Simulation summary

- Mg4MnO5 in I4/m: r²SCAN+rVV10 density 4.05 g/cm³, energy above competing phases 20 meV/atom, cohesive energy 5.29 eV/atom
- Cu2WMoO8 in P1: r2SCAN volume 11.1 Å³ per atom
- KAlOS in Cmce: r2SCAN density 2.20 g/cm³, energy above competing phases 91 meV/atom, cohesive energy 4.72 eV/atom
- C15b LuMgNi4: r2SCAN density 8.87 g/cm³, energy above competing phases -35 meV/atom, cohesive energy 4.48 eV/atom, states at Fermi level 0.69 per eV per atom
- CuO2 in Pbca: HSE06 calculated band gap 2.85 eV
- FeNiAl2 in R-3m: r2SCAN density 5.93 g/cm³, cohesive energy 4.55 eV/atom, states at Fermi level 0.417 per eV per atom
- Ni3IrAs4Se4 in P1: r2SCAN density 7.93 g/cm³, energy above competing phases 21 meV/atom, cohesive energy 3.93 eV/atom, states at Fermi level 0.33 per eV per atom
- (110) TiNb4S4 surface in I4/m: r2SCAN work function 3.45 eV
- NdCoSi in P4/nmm, no spin: r²SCAN+rVV10 energy of formation -0.65 eV per atom
- (10-2) LaCdB5O10 surface in P21/c: r2SCAN adsorption energy of H on an anion 0.64 eV
- Ba4Eu4Zn3PtO15 in P63mc: r2SCAN shear modulus 54 GPa, Young's modulus 138 GPa
- YGa3 in P63/mmc: r2SCAN net moment 0.00 μB per atom
- SrSi2S5 in R-3c: r2SCAN density 2.65 g/cm³, energy above competing phases -6 meV/atom, cohesive energy 4.47 eV/atom
- Te3SO12 in P21: HSE06 calculated least direct gap 2.13 eV
- ScFeGa5 in P4/mmm: r2SCAN volume 16.2 Å³ per atom
- Pr3Cu4Sn4 in Immm, (114) surface: r2SCAN surface energy 1.04 J/m²